amorphous SiO2 surface with an OH density of 4.1 nm⁻², reaction O-H* + Ru(EtCp)(dmpd) → O-Ru(EtCp)* + Hdmpd (Ru(EtCp)(dmpd) = (2,4-dimethylpentadienyl)(ethylcyclopentadienyl)ruthenium) at a full inhibitor layer of butylphosphonic acid (bound by BuPO3H2 + OH* → PC4H10O3* + H2O; 3.4 per nm²), less one molecule per cell,, cell footprint 1.45 nm² by rev-vdW-DF2//r2SCAN+rVV10 (remark: not checked against measurements; an unconfirmed saddle; one patch of a glass that a learned potential made; the slab has a lower form) -> energy of the transition state with respect to the separated reactants 1.00 eV, activation barrier relative to the adsorbed state 1.88 eV, ΔE‡ shift of the TS level by the inhibitor (inhibited − uninhibited, best site on each) 1.51 eV
bare W(110) surface, reaction AlMe2(OiPr) → AlC4H10O* + CH3* (AlMe2(OiPr) = isopropoxodimethylaluminium) at a full inhibitor layer of bis(dimethylamino)dimethylsilane (bound by SiMe2(NMe2)2 → SiC4H12N* + C2H6N*; 1.3 per nm²), cell footprint 1.48 nm² by optB88-vdW//r2SCAN+rVV10 (remark: not checked against measurements; from a constrained structure, not a true saddle; the top may be a constrained point on the way into the layer) -> energy of the transition state with respect to the separated reactants 0.12 eV, ΔE‡ shift of the TS level by the inhibitor (inhibited − uninhibited, best site on each) 2.66 eV
bare Cu(111), reaction Ru(chd)(CO)3 → Ru(chd)(CO)2* + CO* (Ru(chd)(CO)3 = tricarbonyl(1,3-cyclohexadiene)ruthenium), 0.88 nm² cell by RPBE//r2SCAN+rVV10 (remark: r2SCAN+rVV10 missed its lab check on barriers) -> energy of the transition state with respect to the separated reactants 1.64 eV
amorphous HfO2 surface with an OH density of 6.7 nm⁻², reaction Hf(NMe2)4 → HfC8H24N4(H)* (in which the surface's O-H bond parts, with what it took from the surface in brackets; Hf(NMe2)4 = tetrakis(dimethylamido)hafnium) at a full inhibitor layer of 3-hexyne (bound by hexyne + H* → C6H11*; 2.5 per nm²), cell footprint 1.19 nm² by HSE06-D3(BJ)//r2SCAN+rVV10 (remark: not checked against measurements; one patch of a glass that a learned potential made) -> energy of the transition state with respect to the separated reactants 0.43 eV, activation barrier relative to the adsorbed state 1.21 eV, ΔE‡ shift of the TS level by the inhibitor (inhibited − uninhibited, best site on each) 2.90 eV